Simulation summary

HSE06 gives the (100) beta-AgVO3 surface (Cm) (a half-occupied layer of Ag termination above O, from the bulk band edges) an ionisation energy of 7.42 eV.
r2SCAN predicts that the (011) surface of Ga2TiO5 (Cmcm) (ending in half a plane of O over GaTiO, from the bulk band edges) has an ionisation energy of 7.33 eV.